First-principles data

When C10H18Al2N2O12 [C2, no. 5] is calculated with r2SCAN+rVV10 shifted to the HSE06 gap, the refractive index at long wavelengths is 1.60, the electronic permittivity is 2.56, the refractive index at 589 nm is 1.61, the birefringence at long wavelengths is 0.029, the birefringence at 589 nm is 0.029 and the Abbe number is 69. We ran r2SCAN shifted to the HSE06 gap on SrCu2Se2 [I4/mmm, no. 139] and found that its refractive index at long wavelengths is 2.87, its electronic permittivity is 8.23, its refractive index at 589 nm is 3.33, its birefringence at long wavelengths is 0.189, its birefringence at 589 nm is 0.566 and its onset of direct absorption at 1 per μm is 1.87 eV. When Li2ZrTeO6 [R3, no. 146] is calculated with r2SCAN shifted to the HSE06 gap, the refractive index at long wavelengths is 1.92, the electronic permittivity is 3.69, the refractive index at 589 nm is 1.95, the birefringence at long wavelengths is 0.010, the birefringence at 589 nm is 0.013 and the Abbe number is 40. When Sr2CrMoO6 [P21/c, no. 14] is calculated with r2SCAN+U shifted to the HSE06 gap, the refractive index at long wavelengths is 2.52, the electronic permittivity is 6.35, the refractive index at 589 nm is 1.93, the birefringence at long wavelengths is 0.089, the birefringence at 589 nm is 0.528 and the onset of direct absorption at 1 per μm is 1.54 eV. When K3In(IO3)6 [P-1, no. 2] is calculated with r2SCAN shifted to the HSE06 gap, the refractive index at long wavelengths is 1.91, the electronic permittivity is 3.65, the refractive index at 589 nm is 1.96, the birefringence at long wavelengths is 0.151, the birefringence at 589 nm is 0.170 and the Abbe number is 26. We ran r2SCAN+rVV10 shifted to the HSE06 gap on C3H19NNa2O12P2 [P-1, no. 2] and found that its refractive index at long wavelengths is 1.56, its electronic permittivity is 2.43, its refractive index at 589 nm is 1.57, its birefringence at long wavelengths is 0.016, its birefringence at 589 nm is 0.016 and its Abbe number is 74. When Ag3AsO4 [R3c] is calculated with r2SCAN shifted to the HSE06 gap, the refractive index at long wavelengths is 2.10, the electronic permittivity is 4.41, the refractive index at 589 nm is 2.24, the birefringence at long wavelengths is 0.009, the birefringence at 589 nm is 0.041 and the onset of direct absorption at 1 per μm is 1.90 eV. We ran r2SCAN shifted to the HSE06 gap+SOC on K2PbF4 [Pbam, no. 55] and found that its refractive index at long wavelengths is 1.58, its electronic permittivity is 2.49, its refractive index at 589 nm is 1.60, its birefringence at long wavelengths is 0.024, its birefringence at 589 nm is 0.025 and its Abbe number is 35. We ran r2SCAN+rVV10 shifted to the HSE06 gap on Cs3SbSe4 [Pnma, no. 62] and found that its refractive index at long wavelengths is 2.11, its electronic permittivity is 4.46, its refractive index at 589 nm is 2.27, its birefringence at long wavelengths is 0.045, its birefringence at 589 nm is 0.095 and its onset of direct absorption at 1 per μm is 2.73 eV. When TiBrCl2 [Amm2, no. 38] is calculated with r2SCAN+U+rVV10 shifted to the HSE06 gap, the refractive index at long wavelengths is 1.99, the electronic permittivity is 3.97, the refractive index at 589 nm is 2.08, the birefringence at long wavelengths is 0.203, the birefringence at 589 nm is 0.250 and the onset of direct absorption at 1 per μm is 3.71 eV. We ran r2SCAN+U+rVV10 shifted to the HSE06 gap on Cs3Cr2SnCl9 [C2, no. 5] and found that its refractive index at long wavelengths is 1.93, its electronic permittivity is 3.72, its refractive index at 589 nm is 2.13, its birefringence at long wavelengths is 0.022, its birefringence at 589 nm is 0.129 and its onset of direct absorption at 1 per μm is 2.18 eV. When Mn3SnO8 [R-3m, no. 166] is calculated with r2SCAN+U shifted to the HSE06 gap, the refractive index at long wavelengths is 2.27, the electronic permittivity is 5.13, the refractive index at 589 nm is 2.38, the birefringence at long wavelengths is 0.085, the birefringence at 589 nm is 0.108 and the Abbe number is 15. We ran r2SCAN+rVV10 shifted to the HSE06 gap on CmBr2Cl [Pm, no. 6] and found that its refractive index at long wavelengths is 2.03, its electronic permittivity is 4.12, its refractive index at 589 nm is 2.08, its birefringence at long wavelengths is 0.058, its birefringence at 589 nm is 0.064 and its Abbe number is 31. When C2H10MgN8O4 [P21/c, no. 14] is calculated with r2SCAN+rVV10 shifted to the HSE06 gap, the refractive index at long wavelengths is 1.62, the electronic permittivity is 2.64, the refractive index at 589 nm is 1.64, the birefringence at long wavelengths is 0.252, the birefringence at 589 nm is 0.266 and the Abbe number is 50. When Li2Fe(CO3)(PO4) [P-1] is calculated with r2SCAN+U shifted to the HSE06 gap, the refractive index at long wavelengths is 1.70, the electronic permittivity is 2.88, the refractive index at 589 nm is 1.73, the birefringence at long wavelengths is 0.126, the birefringence at 589 nm is 0.140 and the Abbe number is 27. When MnVSb2O8 [Cmmm, no. 65] is calculated with r2SCAN+U shifted to the HSE06 gap, the refractive index at long wavelengths is 2.06, the electronic permittivity is 4.25, the refractive index at 589 nm is 2.13, the birefringence at long wavelengths is 0.190, the birefringence at 589 nm is 0.204 and the onset of direct absorption at 1 per μm is 2.53 eV. When Zn3SnS2F6 [P-3m1] is calculated with r2SCAN shifted to the HSE06 gap, the refractive index at long wavelengths is 1.82, the electronic permittivity is 3.32, the refractive index at 589 nm is 1.86, the birefringence at long wavelengths is 0.050, the birefringence at 589 nm is 0.053 and the Abbe number is 31. We ran r2SCAN+rVV10 shifted to the HSE06 gap on C14H12CuN2O8S2 [P-1] and found that its refractive index at long wavelengths is 1.77, its electronic permittivity is 3.12, its refractive index at 589 nm is 1.80, its birefringence at long wavelengths is 0.327, its birefringence at 589 nm is 0.358 and its Abbe number is 33. When ordered Cd0.5Zn0.5NiF4 [Cmmm, no. 65] is calculated with r2SCAN+U shifted to the HSE06 gap, the refractive index at long wavelengths is 1.54, the electronic permittivity is 2.37, the refractive index at 589 nm is 1.55, the birefringence at long wavelengths is 0.031, the birefringence at 589 nm is 0.032 and the Abbe number is 68. We ran r2SCAN+rVV10 shifted to the HSE06 gap on C22H24N2O6 [P-1, no. 2] and found that its refractive index at long wavelengths is 1.81, its electronic permittivity is 3.28, its refractive index at 589 nm is 1.93, its birefringence at long wavelengths is 0.374, its birefringence at 589 nm is 0.593 and its onset of direct absorption at 1 per μm is 2.64 eV. When K3AgPu2O9 [P-3m1, no. 164] is calculated with r2SCAN shifted to the HSE06 gap, the refractive index at long wavelengths is 2.53, the electronic permittivity is 6.41, the refractive index at 589 nm is 3.11, the birefringence at long wavelengths is 0.050, the birefringence at 589 nm is 0.299 and the onset of direct absorption at 1 per μm is 2.12 eV. When Pb2PdF6 [Cmce] is calculated with r2SCAN shifted to the HSE06 gap, the refractive index at long wavelengths is 1.77, the electronic permittivity is 3.12, the refractive index at 589 nm is 1.80, the birefringence at long wavelengths is 0.030, the birefringence at 589 nm is 0.032 and the Abbe number is 36. When C8H2O4Cl4 [P21/c] is calculated with r2SCAN+rVV10 shifted to the HSE06 gap, the refractive index at long wavelengths is 1.82, the electronic permittivity is 3.33, the refractive index at 589 nm is 1.87, the birefringence at long wavelengths is 0.227, the birefringence at 589 nm is 0.259 and the Abbe number is 22. We ran r2SCAN+rVV10 shifted to the HSE06 gap on C11H6ClMnO4S [P-1, no. 2] and found that its refractive index at long wavelengths is 1.88, its electronic permittivity is 3.54, its refractive index at 589 nm is 1.94, its birefringence at long wavelengths is 0.212, its birefringence at 589 nm is 0.243 and its Abbe number is 20. We ran r2SCAN+rVV10 shifted to the HSE06 gap on KNpH2Br8 [P-1, no. 2] and found that its refractive index at long wavelengths is 1.92, its electronic permittivity is 3.70, its refractive index at 589 nm is 2.11, its birefringence at long wavelengths is 0.082, its birefringence at 589 nm is 0.112 and its onset of direct absorption at 1 per μm is 2.30 eV. We ran r2SCAN shifted to the HSE06 gap on Y4Zr3O12 [P-1, no. 2] and found that its refractive index at long wavelengths is 1.99, its electronic permittivity is 3.96, its refractive index at 589 nm is 2.02, its birefringence at long wavelengths is 0.037, its birefringence at 589 nm is 0.039 and its Abbe number is 44. We ran r2SCAN shifted to the HSE06 gap on Li3Nd2PmSe6 [C2/m, no. 12] and found that its refractive index at long wavelengths is 2.50, its electronic permittivity is 6.24, its refractive index at 589 nm is 2.70, its birefringence at long wavelengths is 0.107, its birefringence at 589 nm is 0.141 and its onset of direct absorption at 1 per μm is 3.12 eV. We ran r2SCAN+rVV10 shifted to the HSE06 gap on BaAgAs [P63/mmc, no. 194] and found that its refractive index at long wavelengths is 3.42, its electronic permittivity is 11.7, its refractive index at 589 nm is 4.25, its birefringence at long wavelengths is 0.718, its birefringence at 589 nm is 0.944 and its onset of direct absorption at 1 per μm is 0.72 eV. We ran r2SCAN+rVV10 shifted to the HSE06 gap on VOCl3 [Pnma, no. 62] and found that its refractive index at long wavelengths is 1.92, its electronic permittivity is 3.68, its refractive index at 589 nm is 2.00, its birefringence at long wavelengths is 0.052, its birefringence at 589 nm is 0.086 and its Abbe number is 15. When ZrNF (zirconium nitride fluoride) [P21/c, no. 14] is calculated with r2SCAN shifted to the HSE06 gap, the refractive index at long wavelengths is 2.30, the electronic permittivity is 5.31, the refractive index at 589 nm is 2.40, the birefringence at long wavelengths is 0.451, the birefringence at 589 nm is 0.541 and the Abbe number is 17. When K2ThCl8 [C2/m, no. 12] is calculated with r2SCAN+rVV10 shifted to the HSE06 gap, the refractive index at long wavelengths is 1.66, the electronic permittivity is 2.76, the refractive index at 589 nm is 1.69, the birefringence at long wavelengths is 0.229, the birefringence at 589 nm is 0.267 and the Abbe number is 28. We ran r2SCAN+rVV10 shifted to the HSE06 gap on (NH4)2Pd(C2O4)2·2H2O [P21/c, no. 14] and found that its refractive index at long wavelengths is 1.65, its electronic permittivity is 2.74, its refractive index at 589 nm is 1.68, its birefringence at long wavelengths is 0.340, its birefringence at 589 nm is 0.377 and its Abbe number is 32.